Simulation summary

| Compound | Space group | Case | Method | Remark | Change of the net moment by a vacancy [μB] |
|---|---|---|---|---|---|
| HoPtGe | Pnma | neutral Ho vacancy | DFT-r2SCAN | 4f moments left out | 0.00 |
| Y2GeS | R-3m, rhombohedral | Vac_S^0 | DFT-r2SCAN | - | 0.00 |
| YPd2O4 (yttrium palladium oxide) | I4_1/a, tetragonal | Vac_O^0 | DFT-r2SCAN | - | 0.00 |
| Fe-Ni-Ga compound Fe3Ni4Ga | P4/mmm, tetragonal | Vac_Fe^0 | DFT-r2SCAN | - | -3.2 |
| Sr8Bi5I (strontium bismuth iodide) | I-4, tetragonal | Vac_Sr^0 | r2SCAN+rVV10 | - | 0.00 |
| NbPtGe | Pnma | neutral Nb vacancy | DFT-PBEsol | - | 0.00 |
| PdSnS (palladium tin sulfide) | P2_13, cubic | Vac_Sn^0 | r2SCAN+rVV10 | - | 0.87 |
| Ho2Mo2C3 (holmium molybdenum carbide) | C2/m, monoclinic | Vac_C^0 | DFT-r2SCAN | 4f moments left out | 0.00 |
| orthorhombic holmium chromite | - | Vac_O^0 | r2SCAN+U | 4f moments left out | 0.00 |
| Mg2Ge3O8 | P4_332, cubic | Vac_Ge^0 | DFT-r2SCAN | - | 2 |
| Th3Sn2N2 (thorium tin nitride) | C2/m, monoclinic | Vac_N^0 | DFT-r2SCAN | - | 0.00 |
| pyrochlore lanthanum hafnate | Fd-3m, cubic | Vac_O^0 | DFT-r2SCAN | - | 0.00 |
| Sr2La2O5 (strontium lanthanum oxide) | Cmce, orthorhombic | Vac_Sr^0 | DFT-r2SCAN | - | 0.00 |
| NaAsS2 | P2_1/c, monoclinic | Vac_S^0 | DFT-r2SCAN | - | 0.00 |
| Y4TaN5 (yttrium tantalum nitride) | I4, tetragonal | Vac_N^0 | DFT-r2SCAN | - | 0.00 |
| Cu2MgIn2S5 (copper magnesium indium sulfide) | C222_1, orthorhombic | Vac_Cu^0 | DFT-r2SCAN | - | 0.00 |
| Ho2TeS2 | Immm | neutral S vacancy | DFT-r2SCAN | 4f moments left out | 0.00 |
| CsCdAuS2 (cesium cadmium gold sulfide) | Cmme, orthorhombic | Vac_Cd^0 | r2SCANh | - | 0.00 |
| NaGaTe2 | I4/mcm | neutral Ga vacancy | r2SCAN+rVV10 | - | 1 |
| NaSbSe2 | R-3m, rhombohedral | Vac_Se^0 | r2SCAN+rVV10 | - | 0.00 |
| LaNiB3O7 | Cmme, orthorhombic | Vac_O^0 | r2SCAN+U | - | 0.00 |
| Sc-Pd compound Sc3Pd4 | R-3, rhombohedral | Vac_Pd^0 | DFT-r2SCAN | - | 0.00 |
| rhombohedral bismuth telluride | R-3m, rhombohedral | Vac_Te^0 | r2SCAN+D4 | - | 0.00 |
| Zr4In2N | I41/amd | neutral N vacancy | DFT-r2SCAN | - | 0.00 |